| formula | symmetry | method | result |
|---|---|---|---|
| Ta4CN | C2/m | DFT (r2SCAN) | resistivity times mean free path along worst axis 12.2 ×10⁻¹⁶ Ω m² |
| LaPd2Sb2 | I4/mmm, no. 139 | DFT (r2SCAN) | resistivity times mean free path along worst axis 23.7 ×10⁻¹⁶ Ω m² |
| La2Mg3Pd2 | C2/m | DFT (r2SCAN) | resistivity times mean free path along worst axis 32.6 ×10⁻¹⁶ Ω m² |
| BiO2 | P42/mnm | DFT (r2SCAN) | resistivity times mean free path along worst axis 19.7 ×10⁻¹⁶ Ω m² |
| La4Mg7Ge6 | C2/m, no. 12 | DFT (r2SCAN) | resistivity times mean free path along worst axis 89.0 ×10⁻¹⁶ Ω m²; spin polarisation of current -7 % |
| CaYAuIn | P4mm, no. 99 | DFT (r2SCAN) | resistivity times mean free path along worst axis 23.3 ×10⁻¹⁶ Ω m² |
| Mg6In12Ga | R-3, no. 148 | DFT (r2SCAN) | resistivity times mean free path along worst axis 13.3 ×10⁻¹⁶ Ω m² |
| Ta3WRu2 | Imma, no. 74 | DFT (r2SCAN) | resistivity times mean free path along worst axis 23.8 ×10⁻¹⁶ Ω m² |
| Y2Ir2Ga | Immm, no. 71 | DFT (r2SCAN) | resistivity times mean free path along worst axis 33.5 ×10⁻¹⁶ Ω m² |
| Sc4MgIn5 | P4/mmm, no. 123 | DFT (r2SCAN) | resistivity times mean free path along worst axis 21.5 ×10⁻¹⁶ Ω m² |
| CaY2Al9 | R-3m, no. 166 | DFT (r2SCAN) | resistivity times mean free path along worst axis 24.8 ×10⁻¹⁶ Ω m² |
| SrEu2UO6 | P21/c | DFT (r2SCAN) | resistivity times mean free path along worst axis 247 ×10⁻¹⁶ Ω m²; spin polarisation of current 100 % |